Computed values

[rev-vdW-DF2] W on S's site in free-standing monolayer 2H-WS2 (remark: not checked against measurements): formation energy of the neutral defect with respect to body-centered cubic tungsten and α-sulfur = 6.75 eV, neutral-state formation energy at the W-rich chemical potential limit = 5.51 eV, neutral-state formation energy at the S-rich chemical potential limit = 9.24 eV
[optB88-vdW//rev-vdW-DF2] surface-bound NH3 on the mixed Al/Ir-terminated (110) plane of IrAl, surface cell area 1.02 nm² (remark: not checked against measurements; lies above a mixture of thinner and denser layers in rev-vdW-DF2): integral adsorption energy per adsorbate at 6.8 nm⁻² (negative if bound) = -0.36 eV
[ωB97M-V//ωB97X-D3(BJ)] gaseous Si(CH2SiMe3)(OMe)2, name: dimethoxo(trimethylsilylmethyl)silicon (remark: not checked against measurements): electron affinity (adiabatic) = 1.39 eV
[harmonic transition-state theory on r2SCAN+rVV10//rev-vdW-DF2] dissociation of adsorbed CH2CHCHCH2 into CH2CHCHCH* and H* on Si-terminated C54 TiSi2(111) (remark: the same calculation in rev-vdW-DF2 missed its lab check on barriers; the surface itself rearranges): lg(k_rev/s⁻¹) at 300 °C, site-normalised, unit coverages = 4.6
[ωB97M-V/SMD//B3LYP-D4] the aqueous cleavage of the Ge-H bond of Ge(GeH3)2(OH)-H (a cluster model of germanium) by OH⁻, 3 further explicit waters, etchant at 1 mol/L, associative path (remark: this method missed its lab check; the change with temperature is unreliable; rough, as its top isn't a saddle; ωB97M-V's barriers for Ge and SiGe are far above those from measured etch rates): Gibbs free energy barrier at 80 °C (largest rise from the reactants or any preceding minimum) = 109.2 kJ/mol, log10 of the pseudo-first-order Eyring rate constant per bond in s⁻¹ at 80 °C and 1 mol/L etchant = -3.3
[ωB97M-V//ωB97X-D3(BJ)] gaseous RuO2Cl2, name: dichlorodioxoruthenium: cation energy change on optimisation from the neutral molecule's geometry = -0.23 eV, anion energy change on optimisation from the neutral molecule's geometry = -0.41 eV
[r2SCAN+rVV10//rev-vdW-DF2] reaction SiCl2SiCl3* → SiCl3* + SiCl2* on Si-terminated tetragonal MoSi2(112) precovered with 3.2 CH per nm², surface cell area 1.24 nm² (remark: not checked against measurements; the surface itself rearranges): reaction energy with each species adsorbed separately = -0.80 eV
[rev-vdW-DF2//r2SCAN+rVV10] wurtzite CoO(0001) with 5.7 bridging OH per nm² (a model of cobalt's native oxide), reaction [C2H3O2]* + HfCl4 → Cl* + [C2H3O2]HfCl3* at a full inhibitor layer of acetic acid (bound by AcOH + OH* → C2H3O2* + H2O; 5.7 per nm²), less one molecule per cell,, 1.40 nm² cell (remark: not checked against measurements; other bonds change too; this method nearly closes the oxide's gap): ΔE, separated reactants → adsorbed products = -1.21 eV
[optB88-vdW//rev-vdW-DF2] the reaction OH* → H* + O* on Mo(111) (remark: not checked against measurements): reaction energy with each species adsorbed separately = -0.60 eV
[r2SCAN-D4/SMD//B3LYP-D4 with no outer waters and a literature proton hydration energy] ionization of [PdCl2(H2O)2] in water to its conjugate base [PdCl2(OH)(H2O)]⁻ and H⁺ (remark: the same calculation in ωB97M-V/SMD missed its lab check; the method's mean absolute error on like measurements is 4.0 log units): pKa (25 °C) = 5.6
[LDA] wurtzite Al0.67Sc0.33N with Si on 2.08% of the cation sites and C on 2.08% of the anion sites, fully relaxed Al31Sc16SiCN47 supercell, one special quasi-random structure: √(C_33^D/ρ) = 8.56 km s⁻¹
[transition-state theory on optB88-vdW//r2SCAN+rVV10] bare Co(0001) slab, reaction Hf(NMe2)4 → Hf(NMe2)3* + NMe2* (Hf(NMe2)4 = tetrakis(dimethylamido)hafnium) at a full inhibitor layer of butanethiol (bound by BuSH → C4H9S* + ½ H2; 6.1 per nm²), less one molecule per cell,, 1.47 nm² periodic slab, gas held at 10 Pa (remark: not checked against measurements; a structure isn't fully relaxed; a surface atom is drawn up, over an unknown barrier; from a constrained structure, not a true saddle; with estimated vibrations): log10 of the forward rate constant from the adsorbed state (s⁻¹) at 250 °C = -35.4
[HSE06] N_Se in free-standing monolayer 1T-PtSe2 (remark: the carrier is lower when delocalised; such values missed their lab check): donor level (0/+) above E_v = -0.34 eV, donor level (0/+) below E_c = 2.32 eV, charge-state transition energy E(+1/0) on the absolute vacuum scale = -6.47 eV
[HSE06 on r2SCAN geometries] indium phosphide in F-43m, (111) CTB, rotational twin, 2% biaxial compressive strain in-plane, periodic images 34 Å apart (remark: not checked against measurements; a shift away from the gap comes only from the repetition): calculated band gap reduction = -0.003 eV, ΔE_v relative to the perfect crystal = 0.005 eV, conduction band offset relative to the perfect crystal (positive upward) = 0.008 eV
[RPBE on r2SCAN+rVV10 geometries] wurtzite AlN(0001) film sandwiched between Ta-terminated TaC(111) electrodes under short-circuit conditions, single-domain film of 8 cation layers, sharp interfaces, rocksalt TaC electrodes strained to the film lattice (remark: not checked against measurements): through-thickness electric field in the film (positive along P, negative against it) = -4.5 MV/cm
[LC-ωPBE-D3(BJ)/SMD//B3LYP-D4 with no outer waters] reaction [VO2(OH)2]⁻ + H3PO4 ⇌ [VO2(H2PO4)(OH)]⁻ + H2O in aqueous solution, ligand, in any protonation state: phosphate (remark: not checked against measurements, and ωB97M-V/SMD's mean absolute error on binding constants is 8.1 log units): log K value for the reaction at 25 °C = 5.1